First-principles data

PbSnTe2 [R-3m] / r2SCAN+rVV10 / occupation n_6s per Pb atom 1.9 / VBM-referenced center of mass of the occupied Pb 6s partial DOS -8.09 eV / occupation n_6p per Pb atom 1.8 / occupation n_5s per Sn atom 1.9 / VBM-referenced center of mass of the occupied Sn 5s partial DOS -6.23 eV / occupation n_5p per Sn atom 1.9
Ag3PbF7 [Cm] / r²SCAN / occupation n_2p per F atom 5.6 / VBM-referenced center of mass of the occupied F 2p partial DOS -3.90 eV
Ca3Mg5Si8O24 [P1] / r²SCAN / occupation n_3p per Si atom 0.9 / VBM-referenced center of mass of the occupied Si 3p partial DOS -4.29 eV / occupation n_2p per O atom 5.3 / VBM-referenced center of mass of the occupied O 2p partial DOS -2.48 eV
RbZnIBr2 [P21/m] / r2SCAN+rVV10 / occupation n_4p per Br atom 5.7 / VBM-referenced center of mass of the occupied Br 4p partial DOS -1.30 eV
LaMg2AuSn [I4mm] / r²SCAN / occupation n_5d per La atom 2.2 / occupied La 5d band center relative to the Fermi level -1.95 eV / occupation n_4f per La atom 0.2 / occupied La 4f band center relative to the Fermi level -1.36 eV / occupation n_5d per Au atom 9.7 / occupied Au 5d band center relative to the Fermi level -4.91 eV
Mg5InGa6 [Immm] / r²SCAN / occupation n_4p per Ga atom 2.6 / occupied Ga 4p band center relative to the Fermi level -3.25 eV
Dy2Ru3Ga9 [Cmcm] / r²SCAN / occupation n_5d per Dy atom 2.2 / occupied Dy 5d band center relative to the Fermi level -2.68 eV / occupation n_4d per Ru atom 7.5 / occupied Ru 4d band center relative to the Fermi level -2.16 eV / occupation n_4s per Ga atom 1.0 / occupied Ga 4s band center relative to the Fermi level -6.70 eV
AlC3NS2Cl5 [P-1] / r2SCAN+rVV10 / occupation n_3p per S atom 3.3 / VBM-referenced center of mass of the occupied S 3p partial DOS -4.35 eV / occupation n_3p per Cl atom 5.4 / VBM-referenced center of mass of the occupied Cl 3p partial DOS -1.96 eV
Rb2VI5Br [Fmm2] / r2SCAN+U+rVV10 / occupation n_4p per Br atom 5.4 / occupied Br 4p band center relative to the Fermi level -2.40 eV
RbKAgH3 [P21/m] / r²SCAN / occupation n_1s per H atom 1.5 / VBM-referenced center of mass of the occupied H 1s partial DOS -1.24 eV
Li2GaAlSi2O8·2H2O [P21] / r²SCAN / occupation n_1s per H atom 0.4 / VBM-referenced center of mass of the occupied H 1s partial DOS -6.62 eV / occupation n_3p per Si atom 0.9 / VBM-referenced center of mass of the occupied Si 3p partial DOS -3.72 eV / occupation n_2p per O atom 5.1 / VBM-referenced center of mass of the occupied O 2p partial DOS -2.40 eV
LaO(NO3) [Pcca] / r2SCAN+rVV10 / occupation n_2p per O atom 4.5 / VBM-referenced center of mass of the occupied O 2p partial DOS -2.67 eV
Pa4AmO10 [R-3m] / r²SCAN / occupation n_6d per Pa atom 1.4 / occupied Pa 6d band center relative to the Fermi level -6.95 eV / occupation n_5f per Pa atom 1.6 / occupied Pa 5f band center relative to the Fermi level -3.57 eV / occupation n_6d per Am atom 1.1 / occupied Am 6d band center relative to the Fermi level -5.86 eV
RbZnUTe3 [P21/m] / r2SCAN+rVV10 / occupation n_4p per Rb atom 6.0 / VBM-referenced center of mass of the occupied Rb 4p partial DOS -12.50 eV / occupation n_3d per Zn atom 10 / VBM-referenced center of mass of the occupied Zn 3d partial DOS -8.40 eV / occupation n_6d per U atom 2.1 / occupation n_5f per U atom 3.2
Cs2UI2Cl4 [I4/mmm] / r2SCAN+U / occupation n_5p per Cs atom 6.0 / VBM-referenced center of mass of the occupied Cs 5p partial DOS -7.45 eV / occupation n_6d per U atom 2.3 / occupation n_5f per U atom 2.8 / VBM-referenced center of mass of the occupied U 5f partial DOS -0.76 eV / occupation n_5p per I atom 5.4
Sc(SH)S [Cmc21] / r2SCAN+rVV10 / occupation n_3d per Sc atom 1.6 / occupation n_1s per H atom 0.5 / VBM-referenced center of mass of the occupied H 1s partial DOS -4.81 eV / occupation n_3p per S atom 4.7 / VBM-referenced center of mass of the occupied S 3p partial DOS -2.34 eV
Li2Ba2US5 [C2/m] / r²SCAN / occupation n_5p per Ba atom 6.0 / VBM-referenced center of mass of the occupied Ba 5p partial DOS -13.17 eV / occupation n_6d per U atom 2.4 / occupation n_5f per U atom 2.9 / VBM-referenced center of mass of the occupied U 5f partial DOS -1.03 eV / occupation n_3p per S atom 5.0
SrAu4Sn6 [I-42m] / r²SCAN / occupation n_5d per Au atom 9.6 / occupied Au 5d band center relative to the Fermi level -5.06 eV / occupation n_5s per Sn atom 1.7 / occupied Sn 5s band center relative to the Fermi level -6.95 eV / occupation n_5p per Sn atom 2.7 / occupied Sn 5p band center relative to the Fermi level -3.02 eV
Rb2CuVI6 [C2] / r2SCAN+U+rVV10 / occupation n_4p per Rb atom 6.0 / VBM-referenced center of mass of the occupied Rb 4p partial DOS -10.77 eV / occupation n_3d per Cu atom 9.8 / VBM-referenced center of mass of the occupied Cu 3d partial DOS -1.28 eV / occupation n_3d per V atom 3.6 / VBM-referenced center of mass of the occupied V 3d partial DOS -1.95 eV
Ba2Mn2P2N [C2/m] / r²SCAN / occupation n_5p per Ba atom 6.0 / occupied Ba 5p band center relative to the Fermi level -13.14 eV / occupation n_3d per Mn atom 5.5 / occupied Mn 3d band center relative to the Fermi level -2.64 eV / occupation n_3p per P atom 4.4 / occupied P 3p band center relative to the Fermi level -2.58 eV
BaAgGa [P213] / r²SCAN / occupation n_4p per Ga atom 2.9 / occupied Ga 4p band center relative to the Fermi level -1.59 eV
Ti4ZnAlO2 [P-6m2] / r²SCAN / occupation n_3d per Ti atom 2.9 / occupied Ti 3d band center relative to the Fermi level -1.97 eV / occupation n_3d per Zn atom 9.9 / occupied Zn 3d band center relative to the Fermi level -7.07 eV / occupation n_3p per Al atom 2.3 / occupied Al 3p band center relative to the Fermi level -3.17 eV
Ni2Si [P4/nmm] / r²SCAN / occupation n_3d per Ni atom 8.9 / occupied Ni 3d band center relative to the Fermi level -2.69 eV / occupation n_3p per Si atom 3.1 / occupied Si 3p band center relative to the Fermi level -4.94 eV
Y3P2Se [P-3m1] / r²SCAN / occupation n_4d per Y atom 2.0 / occupation n_3p per P atom 4.0 / occupied P 3p band center relative to the Fermi level -3.21 eV / occupation n_4p per Se atom 4.7 / occupied Se 4p band center relative to the Fermi level -4.67 eV
CdI [P-3m1] / r2SCAN+rVV10 / occupation n_4d per Cd atom 10 / VBM-referenced center of mass of the occupied Cd 4d partial DOS -7.97 eV / occupation n_5p per I atom 5.6 / VBM-referenced center of mass of the occupied I 5p partial DOS -2.34 eV
MgTi6S12 [C2/m] / r²SCAN / occupation n_3d per Ti atom 2.7 / occupation n_3p per S atom 4.6 / occupied S 3p band center relative to the Fermi level -3.63 eV
Ba2Ir2GeSi [P4mm] / r2SCAN+rVV10 / occupation n_5p per Ba atom 6.0 / occupied Ba 5p band center relative to the Fermi level -14.09 eV / occupation n_5d per Ir atom 8.2 / occupied Ir 5d band center relative to the Fermi level -3.26 eV / occupation n_4s per Ge atom 1.6 / occupied Ge 4s band center relative to the Fermi level -8.96 eV
LaY2Rh3 [P-3m1] / r²SCAN / occupation n_4d per Rh atom 8.4 / occupied Rh 4d band center relative to the Fermi level -2.31 eV
Na4Y3ScTe8 [R-3m] / r2SCAN+rVV10 / occupation n_4d per Y atom 1.8 / occupation n_3d per Sc atom 1.6 / VBM-referenced center of mass of the occupied Sc 3d partial DOS -2.00 eV / occupation n_5s per Te atom 1.7 / VBM-referenced center of mass of the occupied Te 5s partial DOS -10.37 eV / occupation n_5p per Te atom 4.8
Ag2HfSn [P4/mmm] / r²SCAN / occupation n_5p per Sn atom 3.1 / occupied Sn 5p band center relative to the Fermi level -3.12 eV
CsCuMnSe3 [P21/m] / r2SCAN+rVV10 / occupation n_4p per Se atom 4.8 / occupied Se 4p band center relative to the Fermi level -3.18 eV
CsCuPdF5 [Imma] / r2SCAN+U / occupation n_2p per F atom 5.7 / VBM-referenced center of mass of the occupied F 2p partial DOS -4.79 eV